Compound & Symmetry & Case & Theory & Remark & Result \\
\hline
Mg solute atom in the [001]-tilt Σ5 (310) symmetric grain boundary of bcc W & - & 1 solute atom per 0.79 nm² & r2SCAN & this method missed its lab check & E$_{seg}$,min (from a bulk W substitutional site, negative if bound) -0.29 eV \\
SiH3(NMe2) adsorbed on zinc-blende ZnS(110), with one H2S for each top Zn, a third of them split into SH and H & - & not dissociated, surface concentration 0.82E14 cm-2 & ωB97M-V//r2SCAN+rVV10 & not checked against measurements; the surface is metastable, as it has a lower form; at best metastable, as a reacted form is lower in r2SCAN+rVV10 & E$_{ad}$ (negative values indicate attraction to the surface) -0.49 eV \\
hydroxylated α-Al2O3(0001), with 15.3 bridging OH per nm² & - & band of the Al-O stretch of OH bonded to two Al and Ru (one mode per cell) at the reacting site after the step O-H* + RuCp2 → O-Ru(C5H5)* + CpH, 1.4 nm² cell & r2SCAN+rVV10 & such values missed their lab check in r2SCAN+rVV10; the product may have lower forms; less sure, as it couples to atoms that were held & ν̃_harm 664 cm^-1; harmonic vibrational frequency upon H-to-D isotopic substitution 660 cm^-1 \\
HZO (HfZrO$_{4}$) & Pc & Sr-for-Hf substitution complexed with the O vacancy (SrHf–VO), polar orthorhombic phase, Hf and Zr in alternate (001) planes, charge -2, on the O site with 2 Hf at 2.04 to 2.13 Å and 1 Zr at 2.17 Å, atom: Hf with 6 O at 2.03 to 2.24 Å, 2.2 Å from the defect & PBEsol ΔSCF on r2SCAN geometries & such values missed their lab check, which had only other elements; the frozen core may make Hf's shifts 10 to 20% too large & Hf 4f core-level binding energy shift from the defect-free crystal -0.80 eV \\
SnO$_{2}$(110) (rutile, P4_2/mnm, clean surface) & - & etch step *OH + *OH → *O + H2O(g) (H2O forming from OH and a neighbouring OH; once the site has reacted with 2 HBr), lateral cell size: 1.29 nm² & transition-state theory on RPBE//r2SCAN+rVV10 & not checked against measurements; sensitive to the slab's thickness; the initial surface may have a lower form & log10 of the first-order rate constant (s⁻¹) for crossing the reaction barrier at 25 °C -19.9; log10 of the first-order rate constant (s⁻¹) for crossing the reaction barrier at 250 °C -5.5; log10 of the first-order rate constant (s⁻¹) for crossing the reaction barrier at 600 °C 2.1 \\
bare Ag(111) & - & ordered monolayer of the phosphonic acid C11H26NO3P (R-PO(OH)2 → RPO3H* + ½ H2, R = 11-aminoundecyl) & optB88-vdW on rev-vdW-DF2 geometries & not checked against measurements; a small difference, which magnifies errors & energy change per molecule added on taking the packing density from 3.47 to 3.97 per nm² (negative if energy is released) -3.1 eV; energy change per molecule added on taking the packing density from 3.97 to 4.63 per nm² (negative if energy is released) -2.3 eV \\
clean Cu(110) surface after addition of 8.4 Br/nm² & - & recoil ejection of Br from the surface, outward normal impulse on the bromine atom, bound to the surface via 5 copper neighbors and recessed 0.16 Å from the highest atom, recoil energy 3.157 eV, one trajectory in a 0.72 nm² cell at 0 K & r2SCAN molecular dynamics & may be off, as the trajectory didn't conserve energy well & normal kinetic energy of the Br atom at 221.01 fs 0.32 eV \\
carbon (C) & Fd-3m & substitutional Sn dopant complexed with an interstitial H atom (Sn$_{\mathrm{C}}$–H$_{\mathrm{i}}$), spin magnetic moments of 1 and 0 μB in charge states 0 and -1, respectively & DD-r2SCAN & the pair isn't bound at some charges; such barriers missed their lab check, and real ones can be far lower & Marcus-theory energy barrier to electron capture, initial charge 0 1.25 eV \\
amorphous In-Ga-Zn oxide (In:Ga:Zn = 2:1:1) & - & hydroxyl's H at interstitial H (charge +1) & r2SCAN & such values missed their lab check, which had only other elements; a learned potential made the glass; some sites aren't minima in HSE06; some sites include a lasting rearrangement of the glass & magnitude of the ²H NQCC C_Q, 3-site average for O–H groups bound through O to 1 In and 2 Zn 0.218 MHz \\
In-Ga-Zn oxide (amorphous, 2:1:3 metal atomic ratio) & - & O atom (neighbours Zn at 2.05 Å (which has 4 O), Zn at 2.06 Å (4 O), In at 2.14 Å (6 O), In at 2.16 Å (6 O)), defect-free, melt-quenched sample 4, broadened by 1 eV, energy scale aligned to the experimental peak of ZnO & r2SCAN with a full core hole & not checked against measurements; a learned potential made the glass & cross section at the 1st of 3 maxima in the O K-edge NEXAFS spectrum 1.03 Mb; absolute height of the 2nd of 3 peaks in the oxygen K-edge absorption spectrum 0.91 Mb; maximum cross-section of the 3rd of 3 peaks in the O K-edge absorption spectrum 0.50 Mb \\
(100) facet of HfF$_{4}$ & - & reaction Hf* + 4 F* + 2 H2O(g) → Hf vacancy + HfF2(OH)2(g) + 2 HF(g) at a top Hf atom (originally bonded to 6 F), in-plane supercell area: 1.52 nm2 & rev-vdW-DF2//r2SCAN+rVV10 & r2SCAN+rVV10 missed its lab check on which materials etch & ΔE$_{overall}$ per atom removed 3.69 eV \\
non-crystalline In-Zn oxide of metal composition In:Zn = 1:5 & - & O atom (neighbours Zn at 1.90 Å (which has 3 O), Zn at 2.02 Å (4 O), Zn at 2.09 Å (4 O), In at 2.24 Å (5 O); 2.25 Å from the defect) at an O vacancy holding one H (charge +1; as H on metal; the missing O was bonded to 4 Zn; nearest metals Zn at 1.9 Å, Zn at 2.0 Å, Zn at 2.1 Å, Zn at 2.1 Å and Zn at 3.5 Å) & LAK ΔSCF on r2SCAN geometries & not checked against measurements; a learned potential made the glass; without the cell's charged background, about 0.2 eV higher per unit of positive charge & O 1s core-level binding energy shift relative to the O average in the defect-free film 0.25 eV \\
non-crystalline In-Ga oxide of metal composition In:Ga = 3:1 & - & O atom (bonded to 3 In; to 4 In without the defect; 1.98 Å from the defect) at an O vacancy (charge +2; the missing O was bonded to 3 In and 1 Ga; nearest metals In at 2.0 Å, In at 2.0 Å, Ga at 2.2 Å, In at 2.6 Å and Ga at 3.7 Å) & r2SCAN & such values missed their lab check; a learned potential made the glass & ¹⁷O C_Q 4.66 MHz; EFG asymmetry parameter η 0.70 \\
amorphous InGaZnO4 with 6.9 OH per nm² & - & band of the C-C stretch of CH3 bonded to C (one mode per cell) at the reacting site before the step O-H* + O-ZnEt* → (O)2Zn* + C2H6 (earlier: ZnEt2 binds at O-H and loses Et as C2H6), 1.2 nm² cell & rev-vdW-DF2 & not checked against measurements; one small patch, and a learned potential made the glass & infrared intensity per cell for polarization perpendicular to the surface 0.0 km/mol \\
extra Rh atom in borosilicate glass with four B to 15 Si & - & charge -1 e, most stable site in each amorphous cell, cell-averaged & r2SCAN & this method missed its lab check; the glass is a bond-switching model & shortest Rh–X distance (X = any atom) 1.97 Å \\
2H-MoS$_{2}$ (space group P63/mmc) with Hf replacing 4.17% of the Mo atoms (7.7×10²⁰ cm⁻³) & - & layered bulk, periodic dopants (q = 0), undoped r2SCAN+rVV10 cell, w/o SOC & HSE06 on r2SCAN+rVV10 geometries & not checked against measurements; one dopant per cell can't show mixed charge states & number of free carriers per dopant atom in the host bands 0.00 \\